Crystal  Space group  Case  Functional  Remark  Electron effective mass [m₀]  measured
hexagonal WO3  P6/mmm  +3% uniaxial strain along [1-100]  DFT (PBEsol)  -  0.25  unstrained WO3 (P21/c): electron mass = 0.9 m_e (298 K, approximate value)
SnGeC2  Cm, monoclinic  +0.5% biaxial strain in the (001) plane  optB88-vdW  -  0.18  -
Ga4SeS3  P3m1  +0.5% biaxial strain in the (0001) plane  PBEsol+D3  doubtful  0.51  -
YLuO3  P3m1  +3% biaxial strain in the (0001) plane  DFT (PBEsol)  -  0.39  -
aluminum antimonide (AlSb)  F-43m, cubic  +2.4% biaxial strain in the (111) plane  DFT (PBE)  -  0.16  unstrained AlSb (F-43m): electron mass = 0.3 m_e (optical)
In3Al3PAs5  P3m1  -  PBE+D3  -  0.06  -
In4Se3S  R3m, rhombohedral  at 1 GPa  PBE+D3(BJ)  doubtful: the gap is so narrow that the bands may be inverted  0.06  -
TiGeSiO6  P2, monoclinic  -1% uniaxial strain along [010]  r2SCAN meta-GGA  -  3.19  -
GeBi3SbTe7  P3m1, trigonal  at 1 GPa  DFT-LDA  -  0.11  -
molybdenum tungsten sulfide Mo3WS8  Imm2, orthorhombic  -  DFT-LDA  doubtful  0.54  -
potassium silver tantalum oxide KAgTa2O6  R32, rhombohedral  -  PBE+U  doubtful  0.48  -
Ga3P2As  P3m1  +3% shear strain between [11-20] and [0001]  DFT-LDA  -  0.17  -
Al4P2AsSb  P-42m, tetragonal  -  r2SCAN meta-GGA  -  0.24  -
Ba4Hf3ZrO10S2  P4mm, tetragonal  +1% biaxial strain in the (001) plane  DFT (PBE)  -  0.54  -
CsH2AsO4  P21/m  -  DFT (PBE)  -  0.56  -
NbNO  I41md, tetragonal  at 8 GPa  RPBE  -  0.36  -
germania (GeO2)  P63/mmc, hexagonal  -  DFT (PBEsol)  -  0.33  -
SrBiO2F  -  sheet  LAK  -  0.22  -
Zr2TiGeO8  Cm  +3% biaxial strain in the (100) plane  DFT (PBEsol)  -  1.29  -
CdSeMoO6  -  isolated sheet, +1.5% biaxial strain in its plane  r2SCAN meta-GGA  doubtful  3.13  -
aluminum tantalum niobium oxide Al2TaNbO8  Cm, monoclinic  -  r2SCAN meta-GGA  -  2.80  -
SnTiO3  Amm2  at 5 GPa  DFT (PBE)  -  0.91  -
K2Li8NbSbO10  P1  -  DFT (PBE)  -  0.86  -
SnGeC14  P-4m2, tetragonal  -  DFT (PBE)  -  0.42  -
GeSi3O8  C2  -0.5% uniaxial strain along [010]  RPBE  -  0.66  -
CsPbClBr2  P4/mmm, tetragonal  -4.5% uniaxial strain along [100], other dimensions held  DFT (PBE)  -  0.22  -
SnSiO4  C2, monoclinic  +1.5% biaxial strain in the (100) plane  vdW-DF-cx  -  0.68  -
gallium aluminum arsenide Ga2AlAs3  R3, rhombohedral  -  PBE+D3(BJ)  -  0.06  -
barium aluminum tin oxide BaAl2SnO6  R3, rhombohedral  -  BLYP  -  0.33  -
Rb3Ta2NbO9  P-3m1  -  DFT (PBE)  -  0.41  -
HgZn5S4Se2  Cm, monoclinic  -  SCAN  -  0.15  -
Al2B2N3P  Pmm2, orthorhombic  -  rev-vdW-DF2  -  0.45  -